We ran r2SCAN on Ga₂O₃ (gallium(III) oxide) (No. 12) (β-gallia-type structure, axes b < c < a, β = 104°, in tension along [10-1], other stresses relaxed) (remark: past the first instability in r2SCAN) and found that its shortest Ga-O distance (among the unstrained crystal's neighbours, at the highest stress) is 1.85 Å and its longest Ga-O distance (among the unstrained crystal's neighbours, at the highest stress) is 2.28 Å.

When a Si dopant on a N site (Si_N) in wurtzite aluminum nitride (No. 186) (net spin 1 μB at charge 0 and 0 μB at charge -1) is calculated with r2SCAN (remark: such barriers missed their lab check, and real ones can be far lower), the classical capture barrier from the configuration-coordinate curves (electron capture at charge 0) is 1.18 eV, the Marcus capture barrier (electron capture at charge 0) is 1.17 eV and the Marcus capture barrier (hole capture at charge -1) is 1.14 eV.

When the reaction O-H* + MoCl5 → O-MoCl4* + HCl at a full inhibitor layer of bis(dimethylamino)dimethylsilane (bound by SiMe2(NMe2)2 + H* → SiC4H12N* + C2H7N; 1.4 per nm²) on Cu₂O(100) model of the Cu native oxide, with 5.6 bridging OH sites per nm² (1.43 nm² cell) is calculated with HSE06-D3(BJ)//r2SCAN+rVV10 (remark: not checked against measurements; an unconfirmed saddle; its electronic state is in doubt), the transition-state energy (relative to the separated reactants) is -1.24 eV, the activation barrier (from the adsorbed state) is 0.90 eV and the shift of the transition-state energy by the inhibitor (inhibited less uninhibited surface, each at its best site) is 0.77 eV.

When perovskite-type SrTiO₃ ((110) film clamped to the lattice of SrMoO3, space group P1, pseudocubic axes a ≤ b, single domain at 0 K and fixed strain) is calculated with PBEsol (remark: the same calculation in r2SCAN+rVV10 missed its lab check; the cell is polar, so this may be a frozen ferroelectric's response; omits the quantum motion that keeps real SrTiO3 non-polar), the lowest principal static permittivity is 81.2, the middle principal static permittivity is 121 and the highest principal static permittivity is 155.

We ran ωB97M-V/C-PCM//B3LYP-D4 on the aqueous cleavage of the Ti-O bond of Ti(OH)3-OSi(OH)3 (a cluster model of a silicate of Ti) by OH⁻ (3 further explicit waters, etchant at 1 mol/L, hydrolysis) (remark: this method missed its lab check; the vibrations don't confirm a saddle; includes the metal's uptake of water; the metal may hold too few waters; forms with a further bridge, which can be much lower, were left out) and found that its Gibbs energy of the transition state relative to the separated reactants (Ti-O breaks, 25 °C) is -23.0 kJ/mol.

We ran RPBE//rev-vdW-DF2 on the reaction CHCHO* → C2H2* + O* on Ru(10-11) (remark: not checked against measurements) and found that its reaction energy (each species adsorbed separately) is -0.99 eV.

When slip along [001] on the (010) plane of SnO₂ (tin dioxide) (No. 136) (between atomic planes 0.92 Å apart) is calculated with PBEsol on r2SCAN geometries (remark: not checked against measurements), the unstable stacking fault energy (relaxed only along the normal) is 3087 mJ/m².

When a free-standing (110) slab, 0.45 nm thick, of MoSi₂ (molybdenum disilicide) (No. 139) (2 atomic layers) is calculated with RPBE on rescaled r2SCAN geometries (remark: not checked against measurements), the excess energy over the bulk crystal (0 K) is 0.736 eV/atom and the excess energy per nominal surface area (0 K) is 1.96 J/m².